First-principles data

* Ga2Ag2Y (I4/mmm, #139), at 10 GPa: DFT-HSE06 near-Fermi-level density of states (DOS, window half-width ≈ 0.2 eV) 0.371 states/eV per atom
* VNbO5 (P4/nmm, #129), +2% uniaxial strain along [001]: DFT-PBEsol hole effective mass (harmonic mean over directions) 2.115 m0